Relaxed structures from a DFT study of interstitial Co in Al2SbAs (P-4m2)

They can include metastable forms and reference structures, such as a clean host or a free molecule. Learned potentials proposed many of the starting structures, and made any amorphous part.

A periodic cell (Al24As12CoSb12, charge +1, net moment 2 μB), relaxed in HSE06:
49
Lattice="-4.1789 -8.3578 -5.9181 4.1789 -8.3578 5.9181 -8.3578 4.1789 5.9181" pbc="T T T"
Sb -4.173 -8.354 -5.912
As -2.09 -10.465 -2.949
As -6.299 -6.265 -2.932
Al -2.09 -12.562 -1.603
Al -6.267 -8.37 -1.591
Al -2.092 -8.379 -1.606
Al -6.267 -4.152 -1.607
Al -2.098 -4.164 -1.609
Sb -4.17 -12.53 0.006
Sb -8.349 -8.358 0.01
Sb -4.177 -8.358 0.001
Sb -8.37 -4.168 -0.003
Sb -4.185 -4.182 -0.006
Sb -0.012 -4.177 -0.005
Al -0.05 -14.626 1.633
Al -4.16 -10.443 1.595
Al 0.027 -10.439 1.593
Al -8.382 -6.269 1.597
Al -4.168 -6.269 1.584
Al -0.019 -6.269 1.584
Al -8.305 -2.087 1.625
Al -4.162 -2.091 1.581
Al 0.008 -2.1 1.606
As -2.071 -10.446 2.941
As 2.076 -6.269 2.946
As -6.27 -6.242 2.932
As -10.444 -2.092 2.934
As -6.265 -10.446 2.981
As 2.095 -10.433 2.969
As -2.092 -6.272 2.964
As -6.234 -2.09 2.977
As -2.083 -2.091 2.958
Al -6.277 -12.582 4.283
Al -2.076 -8.369 4.302
Al -6.262 -8.312 4.283
Al 2.085 -8.334 4.313
Al -6.261 -4.179 4.334
Al -2.077 -4.179 4.317
Al -6.267 -0.003 4.339
Sb -8.342 -8.368 5.92
Sb -4.176 -8.363 5.914
Sb 0.002 -8.357 5.916
Sb -8.361 -4.179 5.911
Sb -4.162 -4.174 5.92
Co -6.265 -10.447 5.953
Al -4.2 -6.26 7.51
Al -0.004 -6.266 7.498
Al -4.193 -2.09 7.519
As -2.097 -6.298 8.856

A periodic cell (Al24As12CoSb12, net moment 3 μB), relaxed in HSE06:
49
Lattice="-4.1789 -8.3578 -5.9181 4.1789 -8.3578 5.9181 -8.3578 4.1789 5.9181" pbc="T T T"
Sb -4.176 -8.353 -5.913
As -6.318 -6.267 -2.946
Al -2.095 -12.552 -1.599
Al -6.275 -8.363 -1.594
Al -2.089 -8.37 -1.609
Al -6.272 -4.165 -1.61
Al -2.082 -4.17 -1.617
Sb -4.181 -12.536 0.007
Sb -8.348 -8.356 0.021
Sb -4.179 -8.354 -0.003
Sb -8.365 -4.171 -0.003
Sb -4.174 -4.184 -0.02
Al -0.045 -14.624 1.631
Al -4.174 -10.443 1.596
Al 0.013 -10.434 1.593
Al -8.363 -6.261 1.603
Al -4.178 -6.26 1.585
Al -0.014 -6.267 1.59
Al -8.31 -2.086 1.622
Al -4.143 -2.093 1.576
Al 0.015 -2.099 1.602
As -2.082 -10.446 2.943
As -6.265 -6.225 2.95
As -10.442 -2.091 2.931
As -6.267 -10.447 2.987
As -10.44 -6.282 2.966
As -2.096 -6.269 2.96
As 2.081 -6.267 2.953
As -6.212 -2.092 2.958
As -2.072 -2.09 2.959
Al -6.276 -12.573 4.286
Al -2.082 -8.365 4.304
Al -6.269 -8.321 4.285
Al 2.087 -8.343 4.31
Al -6.254 -4.163 4.324
Al -2.088 -4.179 4.32
Al -6.255 -0.021 4.328
Sb -8.351 -8.362 5.922
Sb -4.18 -8.363 5.911
Sb 0.002 -8.358 5.909
Sb -8.356 -4.173 5.91
Sb -4.17 -4.181 5.932
Sb -8.356 0 5.913
Co -6.269 -10.446 5.961
Al -4.193 -6.274 7.517
Al -0.029 -6.277 7.506
Al -4.184 -2.092 7.526
As -6.267 -6.257 8.877
As -2.106 -6.315 8.876

A periodic cell (Al24As12CoSb12, charge -1), relaxed in HSE06 with forces of up to 0.17 eV/Å left:
49
Lattice="-4.1789 -8.3578 -5.9181 4.1789 -8.3578 5.9181 -8.3578 4.1789 5.9181" pbc="T T T"
As -2.11 -10.546 -2.956
As -6.265 -6.274 -2.956
Al -1.934 -8.387 -1.665
Al -2.102 -12.582 -1.587
Al -6.239 -8.358 -1.564
Al -6.278 -4.185 -1.595
Al -2.072 -4.194 -1.564
Sb -4.075 -8.352 -0.053
Sb -8.348 -8.336 0.009
Sb -8.373 -4.176 -0.036
Sb -4.186 -4.17 0.011
Sb 0.018 -4.145 0.029
Sb 0.022 -8.355 0.127
Al 0.012 -14.577 1.6
Al -4.166 -10.425 1.562
Al -4.167 -6.276 1.576
Al -8.373 -6.226 1.59
Al 0.009 -6.229 1.612
Al -8.36 -2.115 1.597
Al -4.194 -2.08 1.61
Al 0.005 -2.04 1.618
Al 0.015 -10.439 1.655
As -6.279 -10.471 2.909
As -6.246 -6.37 2.914
As -2.096 -10.457 2.972
As -2.083 -6.26 2.964
As -10.437 -2.073 2.969
As -6.281 -2.072 2.964
As -2.097 -2.081 2.97
Co -8.353 -5.636 3.869
Al -6.408 -4.217 4.23
Al -6.27 -12.538 4.285
Al -6.271 -8.4 4.294
Al -2.097 -8.356 4.321
Al 2.1 -8.376 4.333
Al -2.122 -4.179 4.34
Al -6.258 0.003 4.33
Sb -8.338 -12.5 5.926
Sb -4.19 -8.385 5.913
Sb 0 -8.358 5.921
Sb -8.355 -8.304 5.912
Sb -4.274 -4.199 5.851
Sb -0.016 -4.189 5.929
Al -4.196 -6.27 7.474
Al -0.008 -6.27 7.521
Al -4.2 -2.113 7.46
As -6.24 -6.295 8.915
As -2.11 -6.279 8.865
As -6.254 -2.122 8.885

A periodic cell (Al24As12CoSb12, charge -1), relaxed in HSE06 with forces of up to 0.12 eV/Å left:
49
Lattice="-4.1789 -8.3578 -5.9181 4.1789 -8.3578 5.9181 -8.3578 4.1789 5.9181" pbc="T T T"
As -2.128 -10.524 -2.972
As -6.273 -6.278 -2.96
As -2.114 -6.245 -2.956
Al -2.1 -12.573 -1.604
Al -6.256 -8.369 -1.596
Al -2.076 -8.336 -1.61
Al -6.272 -4.19 -1.597
Al -2.101 -4.176 -1.588
Sb -4.173 -12.548 0.013
Sb -4.158 -8.358 -0.005
Sb -8.364 -4.207 -0.019
Sb -4.189 -4.172 0.012
Sb 0.002 -8.323 0.107
Al -8.359 -6.321 1.525
Al -0.012 -14.588 1.581
Al -4.167 -10.449 1.588
Al 0.004 -10.445 1.622
Al -4.162 -6.264 1.588
Al 0.007 -6.202 1.615
Al -8.365 -2.164 1.632
Al -4.187 -2.078 1.602
Al -0.018 -2.058 1.584
As -6.26 -10.479 2.946
As -2.091 -10.457 2.971
As -6.222 -6.353 2.958
As -2.085 -6.27 2.973
As -6.265 -2.086 2.97
As -2.094 -2.096 2.959
Co -8.36 -5.296 3.693
Al -6.27 -12.556 4.305
Al -6.234 -8.409 4.319
Al -2.097 -8.366 4.336
Al 2.095 -8.372 4.319
Al -6.28 -4.167 4.322
Al -2.084 -4.184 4.333
Al -6.269 -0.005 4.317
Sb -8.351 -12.508 5.917
Sb 0.007 -8.361 5.915
Sb -8.35 -8.327 5.895
Sb -4.189 -4.221 5.912
Sb -4.174 -0.06 5.903
Sb -8.358 0.03 5.912
Sb -4.173 -8.422 5.952
Al -4.186 -6.308 7.504
Al -0.01 -6.279 7.515
Al -4.173 -2.135 7.506
As -6.256 -6.28 8.891
As -2.099 -6.285 8.875
As -6.255 -2.115 8.877

A periodic cell (Al24As12CoSb12, charge +3), relaxed in HSE06:
49
Lattice="-4.1789 -8.3578 -5.9181 4.1789 -8.3578 5.9181 -8.3578 4.1789 5.9181" pbc="T T T"
As -2.088 -10.498 -2.928
As -6.348 -6.267 -2.895
Al -2.102 -12.596 -1.587
Al -6.266 -8.387 -1.576
Al -2.107 -8.414 -1.622
Al -6.261 -4.123 -1.617
Al -2.118 -4.145 -1.65
Sb -4.167 -12.513 0.035
Sb -8.342 -8.36 0.032
Sb -4.179 -8.354 0.005
Sb -4.186 -4.194 -0.021
Sb -0.039 -4.178 -0.027
Sb -8.422 -4.122 -0.029
Al -4.129 -10.432 1.62
Al 0.067 -10.421 1.6
Al -8.41 -6.258 1.615
Al -4.155 -6.265 1.577
Al -0.051 -6.273 1.592
Al -4.124 -2.099 1.559
Al 0.027 -2.116 1.629
Al -0.125 -14.635 1.679
Al -8.249 -2.086 1.667
As -10.457 -2.1 2.837
As -2.036 -10.447 2.921
As 2.047 -6.269 2.943
As -6.275 -6.173 2.893
As 2.106 -10.401 2.987
As -2.111 -6.276 2.986
As -6.184 -2.086 2.975
As -2.067 -2.084 2.952
As -6.256 -10.424 3.089
Al -6.274 -12.66 4.225
Al -6.285 -8.215 4.232
Al -2.067 -8.393 4.293
Al 2.082 -8.299 4.324
Al -6.243 -4.153 4.349
Al -2.054 -4.176 4.317
Al -6.266 -0.025 4.361
Sb -8.285 -12.498 5.908
Co -6.259 -10.45 5.941
Sb -8.294 -8.412 5.918
Sb -4.246 -8.404 5.875
Sb 0 -8.362 5.92
Sb -8.367 -4.175 5.88
Sb -4.136 -4.178 5.934
Al -4.222 -6.275 7.521
Al -0.01 -6.271 7.481
Al -4.215 -2.097 7.572
As -2.102 -6.359 8.824

A periodic cell (Al24As12CoSb12, charge +3, net moment 2 μB), relaxed in HSE06:
49
Lattice="-4.1789 -8.3578 -5.9181 4.1789 -8.3578 5.9181 -8.3578 4.1789 5.9181" pbc="T T T"
As -2.08 -10.471 -2.941
As -6.329 -6.258 -2.91
Al -2.049 -12.583 -1.628
Al -6.295 -8.376 -1.585
Al -2.058 -8.387 -1.613
Al -2.071 -4.16 -1.615
Al -6.304 -4.132 -1.605
Sb -4.152 -12.53 -0.041
Sb -8.351 -8.353 0.02
Sb -4.173 -8.352 -0.04
Sb 0.001 -8.369 0.001
Sb -12.52 -4.166 0.013
Sb -4.189 -4.179 -0.044
Sb -0.019 -4.179 0.01
Sb -8.408 -4.144 -0.002
Al -4.163 -10.447 1.642
Al 0.048 -10.448 1.588
Al -8.401 -6.264 1.587
Al -4.156 -6.264 1.637
Al -0.014 -6.279 1.577
Al -4.148 -2.09 1.64
Al 0.032 -2.107 1.607
Al -0.09 -14.642 1.676
Al -8.261 -2.094 1.68
As -2.059 -10.454 2.922
As -6.281 -6.178 2.907
As -10.446 -2.092 2.936
As -6.278 -10.438 2.982
As 2.098 -10.434 2.975
As -2.083 -6.281 2.97
As -6.21 -2.077 3.011
As -2.061 -2.086 2.954
Al -6.294 -12.617 4.25
Al -6.271 -8.243 4.206
Al -2.107 -8.389 4.292
Al 2.107 -8.33 4.294
Al -2.09 -4.181 4.308
Al -6.252 -4.162 4.373
Al -6.273 0.005 4.375
Co -6.266 -10.409 5.937
Sb -8.307 -8.393 5.919
Sb -4.218 -8.387 5.901
Sb -0.002 -8.365 5.875
Sb -4.145 -4.19 5.925
Al -4.221 -6.273 7.5
Al -0.021 -6.267 7.536
Al -4.201 -2.098 7.502
As -2.119 -6.326 8.845
As -6.279 -2.101 8.848

A periodic cell (Al24As12CoSb12, charge +2, net moment 1 μB), relaxed in HSE06:
49
Lattice="-4.1789 -8.3578 -5.9181 4.1789 -8.3578 5.9181 -8.3578 4.1789 5.9181" pbc="T T T"
As -2.087 -6.267 -2.95
As -2.083 -10.467 -2.926
As -6.309 -6.262 -2.929
Al -2.083 -12.575 -1.594
Al -6.259 -8.367 -1.591
Al -2.094 -8.382 -1.586
Al -2.103 -4.157 -1.585
Al -6.263 -4.141 -1.608
Sb -4.167 -12.532 -0.002
Sb -4.178 -8.356 0.001
Sb -8.393 -4.155 -0.033
Sb -4.193 -4.182 0.001
Sb -0.01 -4.171 0.002
Al -4.155 -10.446 1.585
Al 0.047 -10.439 1.623
Al -8.396 -6.263 1.61
Al -4.168 -6.271 1.587
Al -0.015 -6.27 1.61
Al -4.157 -2.09 1.583
Al 0.02 -2.096 1.639
Al -0.044 -14.625 1.677
Al -8.321 -2.083 1.657
As -2.068 -10.45 2.928
As -6.278 -6.229 2.915
As -6.266 -10.45 2.954
As 2.105 -10.43 2.994
As -2.097 -6.277 2.964
As -6.237 -2.087 2.965
As -2.084 -2.086 2.958
Al -6.287 -12.59 4.245
Al -6.271 -8.309 4.242
Al -2.067 -8.381 4.296
Al 2.088 -8.322 4.327
Al -6.265 -4.173 4.322
Al -2.064 -4.183 4.309
Al -6.281 -0.004 4.328
Sb -8.331 -12.523 5.919
Sb -8.32 -8.377 5.913
Sb -4.196 -8.373 5.878
Sb 0.001 -8.36 5.915
Sb -8.354 -4.182 5.91
Sb -4.162 -4.187 5.896
Sb -4.18 0.008 5.906
Co -6.26 -10.446 5.951
Al -4.212 -6.27 7.52
Al -0.004 -6.265 7.492
Al -4.197 -2.094 7.517
As -2.102 -6.31 8.835
As -6.273 -2.093 8.867

A periodic cell (Al24As12CoSb12, charge +3, net moment 2 μB), relaxed in HSE06 with forces of up to 0.10 eV/Å left:
49
Lattice="-4.1789 -8.3578 -5.9181 4.1789 -8.3578 5.9181 -8.3578 4.1789 5.9181" pbc="T T T"
As -2.084 -6.27 -2.951
As -2.082 -10.467 -2.93
As -6.301 -6.261 -2.926
Al -2.057 -12.577 -1.613
Al -6.289 -8.365 -1.591
Al -2.065 -8.387 -1.599
Al -2.075 -4.16 -1.601
Al -6.287 -4.137 -1.611
Sb -4.176 -8.351 -0.035
Sb -8.401 -4.157 -0.033
Sb -4.188 -4.178 -0.035
Sb -0.009 -4.178 0.002
Al -4.161 -10.445 1.637
Al 0.058 -10.433 1.614
Al -8.4 -6.265 1.607
Al -4.174 -6.265 1.643
Al -0.011 -6.274 1.604
Al -4.16 -2.087 1.643
Al 0.028 -2.103 1.629
Al -0.037 -14.624 1.679
Al -8.323 -2.084 1.659
As -2.057 -10.451 2.925
As -6.29 -6.222 2.922
As -6.279 -10.45 2.959
As 2.109 -10.435 2.987
As -2.088 -6.274 2.967
As -6.248 -2.085 2.975
As -2.07 -2.082 2.959
Al -6.292 -12.594 4.243
Al -6.275 -8.304 4.238
Al -2.086 -8.383 4.292
Al 2.112 -8.325 4.305
Al -6.263 -4.169 4.331
Al -2.088 -4.179 4.308
Al -6.283 -0.005 4.339
Sb -8.334 -12.521 5.92
Co -6.258 -10.447 5.947
Sb -8.318 -8.377 5.914
Sb -4.201 -8.375 5.875
Sb 0.009 -8.362 5.881
Sb -8.346 -4.181 5.907
Sb -4.167 -4.184 5.899
Sb 0.018 -4.176 5.882
Sb -4.189 0.009 5.907
Al -4.213 -6.269 7.514
Al -0.01 -6.27 7.547
Al -4.202 -2.091 7.511
As -2.113 -6.315 8.842
As -6.274 -2.095 8.861

A periodic cell (Al24As12CoSb12, charge -1, net moment 2 μB), relaxed in HSE06 with forces of up to 0.12 eV/Å left:
49
Lattice="-4.1789 -8.3578 -5.9181 4.1789 -8.3578 5.9181 -8.3578 4.1789 5.9181" pbc="T T T"
As -6.331 -6.271 -2.952
As -2.081 -10.453 -2.947
Al -2.099 -12.543 -1.588
Al -6.281 -8.362 -1.589
Al -2.088 -8.358 -1.601
Al -6.275 -4.172 -1.608
Al -2.073 -4.181 -1.622
Sb -8.343 -8.353 0.039
Sb -4.185 -8.346 0.002
Sb -8.371 -4.16 -0.01
Sb -4.167 -4.184 -0.029
Al -0.049 -14.626 1.64
Al -4.193 -10.441 1.606
Al 0.002 -10.439 1.587
Al -0.013 -6.265 1.598
Al -8.36 -6.242 1.604
Al -4.176 -6.248 1.586
Al -8.306 -2.086 1.631
Al -4.126 -2.096 1.571
Al 0.023 -2.095 1.594
As -2.091 -10.449 2.944
As -10.442 -2.094 2.925
As -6.194 -2.093 2.949
As -6.266 -10.448 3.019
As 2.083 -10.442 2.954
As -2.098 -6.265 2.968
As 2.083 -6.263 2.962
As -6.263 -6.194 2.954
As -2.063 -2.089 2.958
Al -6.278 -12.602 4.27
Al -2.087 -8.365 4.308
Al 2.093 -8.351 4.31
Al -6.275 -8.294 4.267
Al -2.094 -4.173 4.33
Al -6.243 -4.145 4.333
Al -6.242 -0.038 4.334
Sb -8.352 -12.524 5.92
Co -6.27 -10.445 5.85
Sb -8.35 -8.37 5.92
Sb -4.192 -8.375 5.904
Sb 0.005 -8.363 5.901
Sb -8.351 -4.167 5.914
Sb -0.011 -4.179 5.934
Sb -8.35 -0.006 5.913
Sb -4.168 -4.183 5.953
Al -4.199 -6.293 7.518
Al -0.04 -6.289 7.503
Al -4.168 -2.091 7.548
As -2.11 -6.346 8.878

A periodic cell (Al24As12CoSb12, net moment 1 μB), relaxed in HSE06 with forces of up to 0.13 eV/Å left:
49
Lattice="-4.1789 -8.3578 -5.9181 4.1789 -8.3578 5.9181 -8.3578 4.1789 5.9181" pbc="T T T"
As -6.284 -6.276 -2.962
Al -2.107 -12.568 -1.56
Al -6.269 -8.361 -1.601
Al -2.085 -8.346 -1.578
Al -6.289 -4.18 -1.611
Al -2.117 -4.14 -1.547
Sb -0.004 -12.595 0.024
Sb -8.355 -8.355 0.001
Sb 0.004 -8.357 0.012
Sb -4.18 -8.344 0
Sb -8.382 -4.18 0.001
Sb -4.22 -4.187 0.019
Sb -0.006 -4.121 0.027
Al -0.005 -14.707 1.632
Al -0.007 -10.471 1.572
Al -4.173 -10.428 1.585
Al -8.318 -6.272 1.594
Al -4.178 -6.277 1.613
Al -0.004 -6.242 1.571
Al -8.332 -2.081 1.589
Al -4.193 -2.088 1.6
Al -0.017 -2.013 1.644
Co -11.082 -4.185 1.98
As -6.258 -10.434 2.936
As 2.08 -6.26 2.945
As -2.086 -10.448 2.951
As -10.384 -6.307 2.974
As -6.255 -6.274 2.981
As -2.079 -6.265 2.955
As -6.267 -2.081 2.973
As -2.113 -2.088 2.963
As -10.391 -2.033 2.977
Al -6.252 -12.538 4.253
Al -6.278 -8.372 4.335
Al -2.092 -8.355 4.305
Al 2.029 -8.359 4.279
Al -6.277 -4.176 4.325
Al -2.104 -4.179 4.315
Al -6.281 0.012 4.337
Sb -4.171 -8.36 5.912
Sb -0.013 -8.363 5.918
Sb -4.185 -4.176 5.921
Sb -0.025 -4.169 5.926
Al -4.184 -6.271 7.501
Al -0.003 -6.273 7.498
Al -4.181 -2.085 7.507
As -6.277 -6.278 8.862
As -2.086 -6.287 8.851
Sb -4.185 -4.192 11.702

A periodic cell (Al24As12CoSb12, charge +1, net moment 2 μB), relaxed in DD-RSH-CAM:
49
Lattice="-4.1789 -8.3578 -5.9181 4.1789 -8.3578 5.9181 -8.3578 4.1789 5.9181" pbc="T T T"
As -2.09 -10.463 -2.95
As -6.305 -6.267 -2.928
Al -2.095 -12.559 -1.606
Al -6.267 -8.371 -1.591
Al -2.092 -8.378 -1.605
Al -6.263 -4.153 -1.608
Al -2.097 -4.165 -1.608
Sb -4.172 -12.53 0.006
Sb -8.349 -8.36 0.01
Sb -4.176 -8.358 0.001
Sb -8.361 -4.177 -0.003
Sb -4.183 -4.181 -0.005
Sb -0.012 -4.178 -0.004
Sb -0.005 -0.004 0.007
Al -0.058 -14.625 1.637
Al -4.161 -10.443 1.595
Al 0.023 -10.435 1.595
Al -8.382 -6.273 1.598
Al -4.167 -6.269 1.583
Al -0.017 -6.269 1.585
Al -8.297 -2.087 1.63
Al -4.159 -2.091 1.581
Al 0.006 -2.103 1.607
As -2.073 -10.445 2.942
As 2.077 -6.269 2.946
As -6.269 -6.236 2.929
As -10.443 -2.092 2.938
As -6.265 -10.447 2.979
As 2.094 -10.435 2.967
As -2.091 -6.27 2.962
As -6.227 -2.09 2.98
As -2.083 -2.091 2.959
Al -6.278 -12.591 4.279
Al -2.072 -8.367 4.299
Al -6.262 -8.303 4.278
Al 2.081 -8.336 4.31
Al -6.26 -4.178 4.336
Al -2.077 -4.18 4.316
Al -6.267 -0.005 4.34
Sb -8.352 -8.359 5.919
Sb -4.166 -8.356 5.913
Sb 0.002 -8.358 5.917
Sb -8.361 -4.177 5.911
Sb -4.16 -4.172 5.919
Co -6.265 -10.447 5.952
Al -4.2 -6.257 7.51
Al -0.005 -6.267 7.496
Al -4.193 -2.09 7.519
As -2.097 -6.304 8.853

A periodic cell (Al24As12CoSb12, net moment 3 μB), relaxed in DD-RSH-CAM:
49
Lattice="-4.1789 -8.3578 -5.9181 4.1789 -8.3578 5.9181 -8.3578 4.1789 5.9181" pbc="T T T"
As -2.084 -10.46 -2.951
As -6.324 -6.269 -2.941
Al -2.1 -12.552 -1.602
Al -6.275 -8.365 -1.594
Al -2.089 -8.37 -1.608
Al -6.268 -4.164 -1.613
Al -2.083 -4.171 -1.617
Sb -4.182 -12.534 0.007
Sb -0.001 -12.533 0.004
Sb -8.348 -8.358 0.021
Sb -4.178 -8.354 -0.002
Sb -8.357 -4.178 -0.003
Sb -4.174 -4.184 -0.019
Sb -0.006 -0.003 0.006
Al -0.054 -14.624 1.637
Al -4.175 -10.443 1.596
Al 0.012 -10.43 1.595
Al -8.364 -6.265 1.605
Al -4.175 -6.261 1.585
Al -0.015 -6.267 1.592
Al -8.3 -2.086 1.629
Al -4.141 -2.094 1.576
Al 0.014 -2.103 1.605
As -2.084 -10.446 2.942
As -6.264 -6.219 2.945
As -10.441 -2.092 2.934
As -6.267 -10.447 2.986
As 2.09 -10.437 2.96
As -2.096 -6.268 2.96
As 2.082 -6.266 2.952
As -6.205 -2.092 2.962
As -2.073 -2.091 2.959
Al -6.277 -12.584 4.28
Al -2.077 -8.364 4.299
Al -6.269 -8.311 4.278
Al 2.083 -8.343 4.306
Al -6.253 -4.162 4.326
Al -2.087 -4.179 4.318
Al -6.255 -0.022 4.33
Sb -4.171 -8.357 5.911
Sb 0.002 -8.358 5.91
Sb -8.357 -4.171 5.911
Sb -4.167 -4.179 5.931
Sb -8.357 -0.002 5.914
Co -6.269 -10.446 5.959
Al -4.194 -6.27 7.518
Al -0.029 -6.275 7.504
Al -4.184 -2.092 7.526
As -2.105 -6.321 8.871

A periodic cell (Al24As12CoSb12, charge -1), relaxed in DD-RSH-CAM with forces of up to 0.15 eV/Å left:
49
Lattice="-4.1789 -8.3578 -5.9181 4.1789 -8.3578 5.9181 -8.3578 4.1789 5.9181" pbc="T T T"
As -2.152 -10.53 -3.01
As -6.277 -6.264 -2.976
As -2.104 -6.245 -2.953
Al -2.1 -12.575 -1.604
Al -6.267 -8.352 -1.608
Al -2.06 -8.32 -1.602
Al -6.27 -4.189 -1.597
Al -2.092 -4.171 -1.589
Sb -4.162 -8.364 -0.021
Sb -8.37 -4.193 -0.027
Sb -4.183 -4.156 0.002
Sb 0.001 -4.144 0.002
Sb 0.002 -8.277 0.146
Al -8.355 -6.301 1.507
Al -0.008 -14.587 1.587
Al -4.161 -10.449 1.582
Al 0.015 -10.431 1.638
Al -4.082 -6.258 1.557
Al -8.382 -2.148 1.611
Al -4.225 -2.077 1.611
Al -0.09 -2.056 1.584
Al 0.042 -6.154 1.678
As -6.253 -10.478 2.935
As -6.186 -6.36 2.9
As -2.088 -10.457 2.966
As -2.063 -6.268 2.984
As -6.31 -2.092 2.968
As -2.14 -2.087 2.962
Co -8.366 -5.687 3.947
Al -6.274 -12.557 4.295
Al -6.221 -8.414 4.296
Al -2.092 -8.368 4.335
Al 2.106 -8.366 4.326
Al -6.312 -4.173 4.303
Al -2.092 -4.175 4.331
Al -6.282 0.007 4.303
Sb -8.345 -12.504 5.924
Sb -4.175 -8.403 5.938
Sb 0.009 -8.364 5.914
Sb -8.338 -8.304 5.891
Sb -4.204 -4.203 5.89
Sb 0.004 -4.187 5.92
Sb -4.186 -0.041 5.885
Al -4.192 -6.287 7.487
Al -0.016 -6.277 7.506
Al -4.158 -2.113 7.486
As -6.242 -6.271 8.897
As -2.109 -6.278 8.861
As -6.206 -2.108 8.89

A periodic cell (Al24As12CoSb12, charge -1, net moment 2 μB), relaxed in DD-RSH-CAM with forces of up to 0.18 eV/Å left:
49
Lattice="-4.1789 -8.3578 -5.9181 4.1789 -8.3578 5.9181 -8.3578 4.1789 5.9181" pbc="T T T"
As -2.176 -10.512 -2.985
As -6.27 -6.265 -2.968
As -2.103 -6.26 -2.962
Al -2.109 -12.578 -1.603
Al -6.272 -8.351 -1.615
Al -2.123 -8.328 -1.611
Al -6.272 -4.184 -1.603
Al -2.097 -4.172 -1.613
Sb -4.189 -8.365 -0.006
Sb -8.364 -4.192 -0.01
Sb -4.178 -4.16 -0.012
Sb -0.004 -8.252 0.123
Al -8.367 -6.304 1.537
Al -4.088 -6.258 1.547
Al -0.007 -14.623 1.591
Al -4.161 -10.452 1.595
Al 0.013 -10.441 1.607
Al -8.378 -2.117 1.595
Al -4.21 -2.082 1.594
Al -0.099 -2.067 1.556
Al 0.03 -6.12 1.681
As -6.251 -10.481 2.943
As -6.188 -6.327 2.923
As -2.081 -10.452 2.959
As -2.072 -6.265 2.977
As -6.295 -2.097 2.953
As -2.131 -2.089 2.96
Co -8.367 -5.707 4.033
Al -6.266 -12.561 4.301
Al -6.229 -8.406 4.298
Al -2.084 -8.367 4.322
Al 2.095 -8.374 4.313
Al -6.251 -4.159 4.318
Al -2.077 -4.174 4.322
Al -6.27 -0.008 4.299
Sb -8.354 -12.517 5.907
Sb -4.169 -8.382 5.927
Sb 0.01 -8.361 5.913
Sb -8.343 -8.345 5.898
Sb -4.172 -4.195 5.913
Sb 0.003 -4.188 5.926
Sb -8.359 0.029 5.89
Sb -4.184 -0.038 5.9
Al -4.179 -6.282 7.503
Al -0.005 -6.275 7.51
Al -4.158 -2.111 7.505
As -6.251 -6.268 8.875
As -2.093 -6.283 8.866
As -6.221 -2.111 8.883

A periodic cell (Al24As12CoSb12, charge +3), relaxed in DD-RSH-CAM:
49
Lattice="-4.1789 -8.3578 -5.9181 4.1789 -8.3578 5.9181 -8.3578 4.1789 5.9181" pbc="T T T"
As -2.091 -10.469 -2.932
As -6.324 -6.261 -2.907
Al -2.1 -12.567 -1.587
Al -6.259 -8.376 -1.576
Al -2.096 -8.37 -1.608
Al -2.11 -4.162 -1.632
Al -6.258 -4.13 -1.599
Sb -4.177 -12.517 0.009
Sb -8.35 -8.352 0.003
Sb -4.17 -8.345 -0.006
Sb -8.392 -4.177 -0.038
Sb -4.177 -4.177 -0.017
Al -4.146 -10.433 1.613
Al 0.033 -10.429 1.607
Al -8.385 -6.269 1.64
Al -4.155 -6.256 1.589
Al -0.027 -6.266 1.611
Al -4.144 -2.088 1.583
Al 0.012 -2.12 1.645
Al -0.094 -14.642 1.678
Al -8.273 -2.076 1.666
As -2.06 -10.441 2.938
As -6.263 -6.203 2.92
As -10.448 -2.104 2.909
As -6.258 -10.422 2.998
As 2.091 -10.433 2.969
As -2.097 -6.266 2.971
As 2.063 -6.266 2.959
As -6.21 -2.096 2.976
As -2.08 -2.085 2.959
Al -6.275 -12.64 4.23
Al -2.064 -8.369 4.302
Al -6.278 -8.26 4.255
Al 2.074 -8.337 4.314
Al -6.255 -4.166 4.341
Al -2.072 -4.179 4.324
Al -6.259 -0.016 4.331
Co -6.262 -10.478 5.935
Sb -8.34 -8.379 5.912
Sb -4.19 -8.38 5.876
Sb 0.004 -8.358 5.911
Sb -8.359 -4.175 5.892
Sb -4.16 -4.168 5.912
Sb -8.373 -0.002 5.874
Al -4.218 -6.271 7.518
Al 0.001 -6.266 7.496
Al -4.199 -2.102 7.569
As -2.1 -6.333 8.812
Sb -4.158 -4.185 11.806

A periodic cell (Al24As12CoSb12, charge +2, net moment 1 μB), relaxed in DD-RSH-CAM:
49
Lattice="-4.1789 -8.3578 -5.9181 4.1789 -8.3578 5.9181 -8.3578 4.1789 5.9181" pbc="T T T"
As -2.085 -6.267 -2.953
As -2.085 -10.464 -2.933
As -6.309 -6.265 -2.928
Al -2.085 -12.568 -1.598
Al -6.262 -8.369 -1.591
Al -2.09 -8.379 -1.591
Al -2.098 -4.16 -1.59
Al -6.262 -4.147 -1.609
Sb -4.169 -12.531 -0.006
Sb -4.176 -8.357 -0.003
Sb -12.531 -4.18 0.002
Sb -8.376 -4.171 -0.029
Sb -4.189 -4.181 -0.004
Sb -0.009 -4.174 0
Al -4.159 -10.446 1.593
Al 0.039 -10.435 1.622
Al -8.392 -6.267 1.609
Al -4.168 -6.27 1.592
Al -0.011 -6.27 1.612
Al -4.156 -2.09 1.589
Al 0.015 -2.099 1.638
Al -0.05 -14.624 1.672
Al -8.311 -2.084 1.653
As -2.07 -10.448 2.934
As -6.277 -6.23 2.916
As -6.268 -10.451 2.957
As 2.102 -10.434 2.985
As -2.094 -6.274 2.96
As 2.086 -6.272 2.952
As -6.234 -2.086 2.969
As -2.084 -2.088 2.961
Al -6.268 -8.304 4.249
Al -6.287 -12.595 4.253
Al -2.067 -8.374 4.295
Al 2.086 -8.331 4.321
Al -6.265 -4.174 4.321
Al -2.069 -4.184 4.31
Al -6.28 -0.003 4.328
Sb -8.337 -8.361 5.913
Sb -4.177 -8.36 5.883
Sb 0.001 -8.36 5.912
Sb -8.353 -4.178 5.908
Sb -4.164 -4.18 5.895
Sb -4.181 0.003 5.906
Co -6.26 -10.446 5.95
Al -4.208 -6.264 7.519
Al -0.005 -6.266 7.497
Al -4.195 -2.093 7.521
As -2.102 -6.309 8.836
